First-principles data

## BaSrZr2O6 (Cmmm)
revPBE results
remark: doubtful: it includes the strain energy of another functional's geometry
ΔE relative to Amm2: -0.13 meV/atom

## ordered Si₀.₅Sn₀.₅ (Pm-3m)
r2SCAN+rVV10 results
remark: doubtful: it includes the strain energy of another functional's geometry
ΔE relative to Amm2: 203.9 meV/atom